With r2SCAN, we obtain for BaMgO6SrTe [F-43m, No. 216] a modulus of rigidity (G) of 86 GPa and an elastic modulus of 212 GPa.

With r2SCAN, we obtain for cubic InSc3 a modulus of rigidity (G) of 44 GPa and an elastic modulus of 107 GPa.

Calculations on BBaFO3Zn [P-6, No. 174] with r2SCAN yield a modulus of rigidity (G) of 32 GPa and an elastic modulus of 86 GPa.

With r2SCAN, we obtain for the lithium holmium sulfide Li3Ho5S8 [R-3m, No. 166] a modulus of rigidity (G) of 45.6 GPa and an elastic modulus of 112 GPa.

With r2SCAN, we obtain for tetragonal MoO4Sr a modulus of rigidity (G) of 36 GPa and an elastic modulus of 92 GPa. In the lab, MoO4Sr (I41/a) shows a shear modulus of 33 GPa and a Young's modulus of 87 GPa.

Calculations on K2Te3 [Pnma] with r2SCAN+rVV10 yield a modulus of rigidity (G) of 10 GPa and an elastic modulus of 25 GPa.

With r2SCAN, we obtain for the zirconium tantalum carbide Zr2TaC2 [C2/c, No. 15] a modulus of rigidity (G) of 130 GPa and an elastic modulus of 318 GPa.

With r2SCAN+rVV10, we obtain for Ge8Te7Se [R3m] a modulus of rigidity (G) of 28 GPa and an elastic modulus of 66 GPa.

Calculations on BaGe2O5 [Cmce, No. 64] with r2SCAN yield a modulus of rigidity (G) of 63 GPa and an elastic modulus of 159 GPa.

Calculations on La4Ni3Ge [Amm2] with r2SCAN yield a modulus of rigidity (G) of 11 GPa and an elastic modulus of 31 GPa.

Calculations on Ti4GaC3 [P63/mmc] with r2SCAN yield a modulus of rigidity (G) of 149 GPa and an elastic modulus of 353 GPa.

Calculations on the vanadium oxide V3O5 [P-1, No. 2] with r2SCAN+U yield a modulus of rigidity (G) of 92 GPa and an elastic modulus of 241 GPa.

With r2SCAN, we obtain for intermetallic Ni4Ir [I4/mmm, No. 139] a modulus of rigidity (G) of 113 GPa and an elastic modulus of 292 GPa.

With r2SCAN, we obtain for intermetallic FePt2Be [P4/mmm, No. 123] a modulus of rigidity (G) of 105 GPa and an elastic modulus of 272 GPa.

Calculations on Rb2LiNbSe4 [Fddd] with r2SCAN+rVV10 yield a modulus of rigidity (G) of 6 GPa and an elastic modulus of 16 GPa.

With r2SCAN, we obtain for the calcium zinc silicide CaZnSi [P6_3/mmc, No. 194] a modulus of rigidity (G) of 49.5 GPa and an elastic modulus of 117 GPa.

With r2SCAN, we obtain for intermetallic BaPb [Cmcm, No. 63] a modulus of rigidity (G) of 15 GPa and an elastic modulus of 39 GPa.

With r2SCAN+U, we obtain for the barium cobalt oxide Ba3CoO5 [I4/mcm, No. 140] a modulus of rigidity (G) of 38 GPa and an elastic modulus of 99 GPa.

Calculations on Nb2GeC MAX phase [P63/mmc] with r2SCAN yield a modulus of rigidity (G) of 108 GPa and an elastic modulus of 276 GPa.

With PBEsol, we obtain for the yttrium iron silicide YFe2Si2 [I4/mmm, No. 139] a modulus of rigidity (G) of 88 GPa and an elastic modulus of 221 GPa.

With r2SCAN, we obtain for SrGd2O4 [Pnma] a modulus of rigidity (G) of 61 GPa and an elastic modulus of 153 GPa.

Calculations on Kurrol's salt (NaPO3) [P21/c] with r2SCAN yield a modulus of rigidity (G) of 24 GPa and an elastic modulus of 60 GPa.

With r2SCAN+rVV10, we obtain for MgGa2Te4 [I-4] a modulus of rigidity (G) of 17 GPa and an elastic modulus of 44 GPa.

Calculations on Zn2ScSbO6 [R3] with r2SCAN yield a modulus of rigidity (G) of 84 GPa and an elastic modulus of 219 GPa.